Within DFT-PBEsol, the (11-20) surface of Si2GeSn in R3m (8.2 Å film, hydrogen-capped) (remark: doubtful: it includes the strain energy of another functional's geometry) is found to have a surface energy referenced to the bulk and molecular H2 of 0.144 J m-2.
Within DFT-PBEsol, the (010) surface of Na2MnCl4 in Pbam (17.6 Å film) is found to have a specific surface energy of 0.26 J m-2.
Within DFT-PBEsol, TaNbB2(010) in Amm2 (4.9 Å thick film) is found to have a mean NN distance of 2.062 Å, a z_max − z_min of the slab's atomic positions of 3.131 Å and a shortest interatomic distance of 1.780 Å.
TiNiSi4(11-20) in R-3m (5.5 Å thick film) was studied in DFT-PBEsol, where its WF equals 4.69 eV.
A (10-10)-oriented slab of cadmium oxide (thickness: approx. 12 Å) was studied in DFT (LDA), where its length of lattice vector a equals 3.585 Å, its unit-cell parameter b equals 5.561 Å, its mean NN distance equals 2.111 Å and its vertical distance between the top and bottom atoms equals 10.38 Å.
NaAlGe(100) in P4/nmm (4.2 Å thick film) was studied in MS2, where its computed smallest direct gap equals 0.375 eV.
Hf3ZrN4(100) in Imm2 (4.7 Å thick film) was studied in DFT-r2SCAN, where its computed band gap E_g equals 0.00 eV.
Within DFT-PBEsol, a B(C) center in Zr3CN2 in P-1 (substituted fraction x = 1/4) (remark: doubtful: it includes the strain energy of another functional's geometry) is found to have a substitution energy of 0.87 eV.